First-principles data

Cs2OsZnC6N6 (Fm-3m)
functional: DD-r²SCANH
calculated band gap E_g: 6.87 eV

W2Rh (Fd-3m)
functional: SevenNet-l3i5 (machine-learned potential)
remark: without LO-TO splitting
highest Γ-point phonon frequency: 386 cm-1

Ag2ScF5 (Immm)
functional: DFT (PBEsol)
calculated band gap E_g: 1.42 eV

LiCd2InTe3Se (Cm)
functional: PET-MAD-S 1.6+D3(BJ) (machine-learned potential)
compression modulus: 35 GPa

Cu2InGaO4 (P2/m)
functional: r2SCAN meta-GGA
remark: doubtful
hole effective mass (harmonic mean over directions): 1.167 m₀

Li2RaGeSe4 (I-42m), +1.6% equibiaxial strain in (001)
functional: DFT (PBEsol)
cell volume per atom: 26.4 Å³/atom

orthorhombic WO3 (Pbcn), +1% [100] uniaxial strain
functional: HSE06 hybrid DFT
lowest optical-branch frequency at the BZ center (negative for an imaginary mode): 43.04 cm-1

RbBrCl2 (R-3m)
functional: r2SCAN meta-GGA
hole effective mass (harmonic mean over directions): 2.005 m₀
modulus of rigidity (Hill average): 6.29 GPa
Young's modulus (Voigt–Reuss–Hill average): 16.41 GPa
stiffness matrix element C11: 22.39 GPa
stiffness matrix element C12: 11.11 GPa

ordered In0.5Ga0.5F3 (R-3)
functional: DFT (PBEsol)
cell volume per atom: 13.3 Å³/atom

KCaAs (P4/nmm)
functional: mBEEF
cell volume per atom: 33.8 Å³/atom

In5GaP4Sb2 (C222), +0.5% [010] uniaxial strain
functional: SG4
remark: without LO-TO splitting
highest Γ-point phonon frequency: 322 cm-1

InGaBP3 (P3m1), -2% [0001] uniaxial strain
functional: r²SCAN+D3(BJ)
cell volume per atom: 18.8 Å³/atom